{"formula": "the transition state of the gas-phase ligand exchange Ti(CH3)Cl3 + SiH(CH3)3 → TiH(CH3)Cl2 + SiCl(CH3)3", "case": "singlet path", "xc": "ωB97X-D3(BJ)", "breaking Ti–Cl bond length [Å]": 2.38, "Mayer bond index of the breaking Ti···Cl bond": 0.67, "breaking Si–H bond length [Å]": 1.70, "Mayer bond index of the breaking Si···H bond": 0.35, "r_Ti–H (forming bond) [Å]": 1.71, "Ti–H Mayer bond order (forming bond)": 0.56}
{"formula": "vapor-phase ligand metathesis of TiH3Cl with BH3 giving TiH4 and BH2Cl", "xc": "ωB97X-D3(BJ)", "Ti–Cl bond distance (reacting bond, first reactant) [Å]": 2.17, "Mayer bond order (MBO) of the reactive Ti–Cl bond in the first reactant": 1.12, "atomic charge of Ti in the first reactant from Hirshfeld population analysis [e]": 0.52, "reacting B-H bond distance in reactant 2 [Å]": 1.20, "B–H Mayer bond order in the second reactant (reacting bond)": 0.98, "q(B) (Hirshfeld, second reactant) [e]": 0.18}
{"formula": "gas-phase Ti(CH3)Cl3 + CH3 → Ti(CH3)Cl2 + CH3Cl abstraction transition state", "case": "along the doublet reaction coordinate", "xc": "ωB97X-D3(BJ)", "breaking Ti–Cl bond length [Å]": 2.20, "Mayer bond index of the breaking Ti···Cl bond": 0.98, "r_C–Cl (forming bond) [Å]": 2.27, "C–Cl Mayer bond order (forming bond)": 0.37}
{"formula": "transition state of the gas-phase silylation Ti(N(CH3)2)2Cl2 + Si2H6 → Ti(N(CH3)2)2(SiH3)Cl + SiH3Cl", "case": "on the singlet surface", "xc": "ωB97X-D3(BJ)", "breaking Ti–Cl bond length [Å]": 2.50, "Mayer bond index of the breaking Ti···Cl bond": 0.54, "breaking Si-Si bond distance [Å]": 2.73, "Mayer bond index of the cleaving Si–Si bond": 0.39, "r_Ti–Si (forming bond) [Å]": 2.63, "Ti–Si Mayer bond order (forming bond)": 0.65}